First-principles data

1. CaTi4SnGe2O12 [Pmmn, no. 59]: r2SCAN D_calc 4.23 g/cm^3, crystal binding energy relative to isolated atoms 5.96 eV atom⁻¹
2. Li3Ti4Cl11 [P3, no. 143]: rev-vdW-DF2 D_calc 2.71 g/cm^3, energy relative to competing phases 59 meV per atom